Computed values

[PBE0-D3(BJ)//ωB97X-D3(BJ)] gaseous Mn(CO)3⁻, triplet, anion of: tricarbonylmanganese (remark: a ground state's spin is unsure): electronic energy of the quintet relative to the triplet = 0.09 eV
[rev-vdW-DF2] SiHCl adsorbate on the Si/Ti-terminated Ti5Si3(0001) facet (remark: this method missed its lab check; the program warned about an electronic state): formation energy E_f with respect to gaseous SiH4, HCl and H2 = -2.65 eV
[B2GP-PLYP-D3(BJ)//ωB97X-D3(BJ)] gaseous MnI(CO)5, name: pentacarbonyliodomanganese (remark: not checked against measurements; spin-contaminated): adiabatic electron affinity = 1.54 eV
[HSE06-D3(BJ)//r2SCAN+rVV10 with a CCSD(T) cluster correction] Si(110) with a single hydrogen atom chemisorbed on each first-layer silicon atom, etch step (*Si)SiF3 + H2O(g) → *SiH + SiF3(OH)(g) (H2O breaking the last Si-Si back bond; once the site has reacted with 2 HF), periodic slab with a lateral area of 1.25 nm² (remark: r2SCAN+rVV10 missed its lab check on barriers): intrinsic activation barrier (referenced to the adsorbed reactants) = 1.23 eV, transition state energy ETS referenced to the free reactants = 1.08 eV